First-principles data

According to r²SCAN, Na diffusing by the vacancy mechanism in NbN [#187] (on the Nb sublattice, in a pair with one Nb vacancy) (remark: a structure wasn't relaxed in its final electronic state) has a Bader charge of Na (at the transition state) of 0.78 e, a magnetic moment of Na (at the transition state) of 0.04 μB, a relaxation volume (at the transition state) of -4.7 Å³, a shortest Na-N distance (at the transition state) of 2.18 Å and a shortest Na-Nb distance (at the transition state) of 2.48 Å.